According to PET-OMat-S (machine-learned potential), CdSTe3Zn3 (space group Amm2) has a volume of 28.6 A^3/atom. According to GGA-PBEsol, Ag5CuHf6 (space group Cmm2) has a DOS within ~0.4 eV of EF of 0.507 states/eV per atom, a Voigt–Reuss–Hill shear modulus of 58.46 GPa, a Hill Young's modulus EH of 153.0 GPa, a highest Gamma-point phonon wavenumber of the calculated cell of 173.4 1/cm, a HfCu–HfAg mixing energy (P4/nmm endmembers as reference) of 12.33 meV/atom and a Voigt-Reuss-Hill Poisson ratio ν_VRH of 0.308. According to PET-OMat-S (machine-learned potential), Cu4MgZr (space group F-43m) has a volume of 14.6 A^3/atom. According to RPA@r2SCAN, cubic SrF2 (space group Fm-3m) (started as Pnma) (remark: doubtful: a label or description may not fit the structure that was computed) has an E − E_fluorite of 0.230 meV/atom. At the r2SCAN+D3(BJ)-ATM level, CaO6SiTe (space group P-6c2) (uniaxial [0001] strain of +4.5%) shows a volume of 12.2 A^3/atom. According to r²SCAN, magnesium metasilicate (space group R32) has a length of lattice vector a of 4.836 angstrom, a c of 12.78 angstrom, a density ρ of 3.864 g/cm3 and an average nearest-neighbour interatomic distance of 1.836 angstrom. Experimentally, MgSiO3 (phase not stated) has a density of 3.19 g/cm³ (monoclinic). According to HSE, Ba2BiO5Sb (space group P2_1) (remark: doubtful) has a reciprocal of the direction-averaged inverse hole effective mass of 1.319 m0. At the rVV10 level, laitakarite (Bi4SSe2) shows a formation enthalpy of -0.30 eV atom⁻¹. At the r²SCAN level, Zn2ZrO4 (space group Imma) shows a lowest ω_opt(Γ) (< 0 if imaginary) of 44.77 1/cm, a direction-averaged optical dielectric constant of 4.266 and a directionally averaged long-wavelength refractive index of 2.066. At the LDA level, AlInS2 (space group Pnma) shows a calculated minimum direct energy gap of 1.108 eV. According to SCAN+rVV10, HfPt5 (space group Cmmm) has a volume of 15.2 A^3/atom. According to HSEsol, AlN2Ta4Zn (space group P-6m2) has a calculated bandgap energy of 0.00 eV. According to r²SCAN, Br3ClGeNa2 (space group Amm2) has a reciprocal of the direction-averaged inverse hole effective mass of 1.506 m0 and a highest Gamma-point phonon wavenumber of the calculated cell of 201.8 1/cm. According to LDA, IrTeI (space group P3m1) (remark: doubtful: it includes the strain energy of another functional's geometry) has a formation enthalpy of -0.26 eV atom⁻¹. At the GGA-PBEsol level, As2Co2K (space group I4/mmm) shows a volume of 18.6 A^3/atom. According to LDA, HfSbTi2 (space group P4/mmm) has a calculated bandgap energy of 0.00 eV. At the vdW-DF-cx level, Ga7P4Sb3 (space group R3m) (remark: doubtful: it includes the strain energy of another functional's geometry) shows a formation enthalpy of -0.19 eV atom⁻¹. At the Stillinger-Weber (force field) level, zinc-blende GaN (space group F-43m) (-1.6% biaxial strain in the (001) plane) shows an energy difference ΔE with respect to the unstrained lattice of 6.117 meV/atom and a mean in-plane stress (negative in compression) of -5.401 GPa. According to HSE, Gd2InOSc (space group P4/mmm) (remark: not the ground state) has a net magnetic moment μ of 3.16 μB/atom. According to vdW-DF-cx, rhombohedral tungsten(IV) sulfide (shear strain of +4.5% between the [11-20] and [0001] directions) has a lowest ω_opt(Γ) (< 0 if imaginary) of 293.1 1/cm. According to PET-OMAD-S (machine-learned potential), Be2CaN2 (space group I4/mcm) (remark: without LO-TO splitting) has a maximum zone-center phonon frequency (no LO-TO splitting) of 1104 1/cm. At the HSE level, CGe9 (space group R3m) (uniaxial [0001] strain of +1.6%) shows a volume of 21.0 A^3/atom. According to r²SCAN, MgSe3Te2Zn4 (space group R3m) (-2% isotropic strain within the (0001) plane) has an energy difference ΔE with respect to the unstrained lattice of 7.150 meV/atom and a mean in-plane stress (negative in compression) of -2.282 GPa. According to HSE, K2SSe (space group P6_3mc) (+1.5% isotropic strain within the (0001) plane) has a calculated minimum direct energy gap of 2.191 eV.